Computed values

Compound; Symmetry; System; Theory; Remark; Result
monoclinic hafnium oxide; P21/c, monoclinic; substitutional As on the Hf site (AsHf), in the q = -1 charge state; r2SCAN; such values missed their lab check; "initial-state O 1s BE shift vs. pristine bulk (one atom, 2.7 Å from defect center) -0.73 eV; initial-state O 1s core-level shift (CLS) in binding energy vs. pristine bulk, mean over 2 atoms 3.5 Å from the defect centre -0.08 eV; initial-state O 1s BE shift vs. pristine bulk (one atom, 4.6 Å from defect center) -0.41 eV"
α-alumina; -; C–Ga complex (CO–GaAl), in the q = -2 charge state; r2SCAN; such values missed their lab check; "initial-state O 1s BE shift vs. pristine bulk (one atom, 1.5 Å from defect center) -1.12 eV; initial-state O 1s BE shift vs. pristine bulk (one atom, 2.1 Å from defect center) -0.80 eV; initial-state O 1s BE shift vs. pristine bulk (one atom, 2.3 Å from defect center) -1.38 eV; initial-state O 1s BE shift vs. pristine bulk (one atom, 2.7 Å from defect center) -0.41 eV; initial-state O 1s BE shift vs. pristine bulk (one atom, 3.0 Å from defect center) -0.61 eV; initial-state O 1s BE shift vs. pristine bulk (one atom, 3.1 Å from defect center) -1.94 eV"
bixbyite indium oxide; -; F–vacancy complex (FO–VIn), defect charge -2, at the In position coordinated by 6 oxygen atoms at 2.18 Å; r2SCAN; such values missed their lab check; initial-state O 1s BE shift vs. pristine bulk (one atom, 3.6 Å from defect center) -1.63 eV
monoclinic ZrO2; P21/c; Pt on Zr's site, charge -2; r2SCAN; such values missed their lab check; "initial-state O 1s core-level shift (CLS) in binding energy vs. pristine bulk, mean over 3 atoms 2.0 Å from the defect centre 0.01 eV; initial-state O 1s BE shift vs. pristine bulk (one atom, 2.1 Å from defect center) 0.21 eV; initial-state O 1s BE shift vs. pristine bulk (one atom, 3.0 Å from defect center) -0.85 eV; initial-state ΔBE(O 1s) w.r.t. perfect crystal (one atom at r = 3.1 Å from defect center, 3rd highest value of 3 site types at this r) -1.01 eV; initial-state O 1s core-level shift (ΔBE) from pristine bulk for one atom in the shell 3.1 Å from the defect center, ranked 2nd of the shell's 3 site classes by decreasing value -0.80 eV; O 1s binding energy shift from the defect-free crystal in the initial-state approximation, for one atom 3.1 Å from the defect centre (highest value of 3 site types at this distance) -0.29 eV"
IGZO; P2/m, monoclinic; Al–O complex (Al_Ga–O_i), ordered rows of gallium and zinc, defect charge +2; r2SCAN; such values missed their lab check; "initial-state O 1s BE shift vs. pristine bulk (one atom, 3.3 Å from defect center) 0.48 eV; initial-state O 1s BE shift vs. pristine bulk (one atom, 3.4 Å from defect center) 0.34 eV; initial-state O 1s BE shift vs. pristine bulk (one atom, 3.5 Å from defect center) 0.46 eV; initial-state O 1s BE shift vs. pristine bulk (one atom, 3.7 Å from defect center) 0.68 eV; initial-state O 1s BE shift vs. pristine bulk (one atom, 3.9 Å from defect center) 0.99 eV; initial-state O 1s BE shift vs. pristine bulk (one atom, 4.0 Å from defect center) 1.02 eV"
HZO; Pc, monoclinic; C–H complex (C_O–H_i), polar orthorhombic polymorph, (001) planes occupied alternately by hafnium and zirconium, defect of net charge -3 at the oxygen position 2.13 to 2.25 Å from 2 Hf and 2.13 to 2.26 Å from 2 Zr; r2SCAN; such values missed their lab check; "initial-state O 1s BE shift vs. pristine bulk (one atom, 3.6 Å from defect center) -0.35 eV; initial-state O 1s BE shift vs. pristine bulk (one atom at 3.7 Å from the defect center, lower-valued of 2 distinct environments there) -0.58 eV; O 1s BE(defective) − BE(pristine), initial state only, single atom, higher-valued of 2 kinds of site at 3.7 Å from the defect centre -0.41 eV; initial-state O 1s BE shift vs. pristine bulk (one atom, 4.0 Å from defect center) -0.66 eV"
alpha-quartz silica; P3221, trigonal; Mg–K complex (Mg_Si–K_i), in the q = -1 charge state; r2SCAN; such values missed their lab check; "O 1s BE(defective) − BE(pristine), initial state only, single atom, higher-valued of 2 kinds of site at 3.8 Å from the defect centre -0.17 eV; initial-state Si 2p BE shift vs. pristine bulk (one atom, 3.9 Å from defect center) -0.36 eV; initial-state O 1s BE shift vs. pristine bulk (one atom, 3.9 Å from defect center) -0.14 eV; initial-state Si 2p BE shift vs. pristine bulk (one atom, 4.0 Å from defect center) -1.87 eV; initial-state Si 2p BE shift vs. pristine bulk (one atom, 4.4 Å from defect center) -0.14 eV"
β-gallium oxide; -; Si–O complex (Si_Ga–O_i), net charge -1, at the Ga lattice position having 4 O atoms 1.84 to 1.87 Å away; r2SCAN; such values missed their lab check; "initial-state O 1s BE shift vs. pristine bulk (one atom at 3.0 Å from the defect center, lower-valued of 2 distinct environments there) -0.60 eV; O 1s BE(defective) − BE(pristine), initial state only, single atom, higher-valued of 2 kinds of site at 3.0 Å from the defect centre -0.41 eV; initial-state O 1s BE shift vs. pristine bulk (one atom, 3.5 Å from defect center) -0.06 eV; initial-state O 1s BE shift vs. pristine bulk (one atom, 4.1 Å from defect center) -0.65 eV; initial-state O 1s BE shift vs. pristine bulk (one atom, 4.7 Å from defect center) -0.86 eV"
anatase titanium dioxide; -; Al–H complex (Al_Ti–H_i), in the q = 0 charge state; r2SCAN; such values missed their lab check; "initial-state O 1s BE shift vs. pristine bulk (one atom, 1.0 Å from defect center) 0.64 eV; initial-state O 1s BE shift vs. pristine bulk (one atom, 1.6 Å from defect center) -0.27 eV; initial-state O 1s BE shift vs. pristine bulk (one atom, 2.1 Å from defect center) -0.25 eV; initial-state O 1s BE shift vs. pristine bulk (one atom, 2.3 Å from defect center) -0.32 eV; initial-state O 1s BE shift vs. pristine bulk (one atom, 2.6 Å from defect center) -0.29 eV; initial-state O 1s BE shift vs. pristine bulk (one atom, 2.9 Å from defect center) -0.28 eV"
rutile germanium dioxide; -; As–H complex (As_Ge–H_i), in the q = 0 charge state; r2SCAN; such values missed their lab check; "initial-state O 1s BE shift vs. pristine bulk (one atom, 1.2 Å from defect center) 0.82 eV; initial-state O 1s BE shift vs. pristine bulk (one atom, 1.8 Å from defect center) -0.32 eV; initial-state O 1s BE shift vs. pristine bulk (one atom, 2.2 Å from defect center) -0.55 eV; initial-state Ge 2p BE shift vs. pristine bulk (one atom, 2.4 Å from defect center) 0.03 eV; initial-state O 1s BE shift vs. pristine bulk (one atom, 2.5 Å from defect center) -0.27 eV; initial-state O 1s BE shift vs. pristine bulk (one atom at 2.6 Å from the defect center, lower-valued of 2 distinct environments there) -0.05 eV"
sinoite (disilicon dinitride oxide); -; C–P complex (CN–PSi), in the q = 0 charge state; r2SCAN; such values missed their lab check; "initial-state O 1s BE shift vs. pristine bulk (one atom, 2.1 Å from defect center) 0.74 eV; initial-state N 1s core-level shift (CLS) in binding energy vs. pristine bulk, mean over 2 atoms 2.1 Å from the defect centre 0.71 eV; initial-state Si 2p core-level shift (CLS) in binding energy vs. pristine bulk, mean over 2 atoms 2.3 Å from the defect centre -0.58 eV; initial-state N 1s BE shift vs. pristine bulk (one atom, 3.0 Å from defect center) -0.15 eV; initial-state Si 2p BE shift vs. pristine bulk (one atom, 3.0 Å from defect center) 0.18 eV; initial-state O 1s BE shift vs. pristine bulk (one atom, 3.1 Å from defect center) -0.21 eV"
rutile SnO2; P42/mnm; Ga on Sn's site next to Sb on Sn's site, charge 0; r2SCAN; such values missed their lab check; "initial-state O 1s core-level shift (CLS) in binding energy vs. pristine bulk, mean over 2 atoms 1.3 Å from the defect centre 0.12 eV; initial-state O 1s core-level shift (CLS) in binding energy vs. pristine bulk, mean over 2 atoms 2.5 Å from the defect centre -0.32 eV; initial-state O 1s core-level shift (CLS) in binding energy vs. pristine bulk, mean over 2 atoms 2.6 Å from the defect centre 0.43 eV; average initial-state O 1s core-level shift (CLS, binding-energy scale) from pristine bulk for 2 atoms in the shell 3.4 Å from the defect center, lower in value of the shell's 2 environments -0.42 eV; initial-state ΔEB(O 1s) w.r.t. perfect crystal (avg. of 2 atoms at r = 3.4 Å from defect center, higher-valued of 2 site types at this r) 0.44 eV; initial-state O 1s core-level shift (CLS) in binding energy vs. pristine bulk, mean over 2 atoms 4.0 Å from the defect centre 0.02 eV"
magnesium oxide; -; O monovacancy (VO), in the q = 0 charge state; r2SCAN; such values missed their lab check; initial-state O 1s core-level shift (CLS) in binding energy vs. pristine bulk, mean over 12 atoms 3.0 Å from the defect centre 0.02 eV
hexagonal lanthanum oxide; P-3m1, trigonal; F–vacancy complex (FO–VLa), net charge -2, at the O lattice position having 4 La atoms 2.37 to 2.45 Å away; r2SCAN; such values missed their lab check; "initial-state O 1s BE shift vs. pristine bulk (one atom, 4.1 Å from defect center) -0.17 eV; initial-state O 1s BE shift vs. pristine bulk (one atom, 4.2 Å from defect center) -0.49 eV"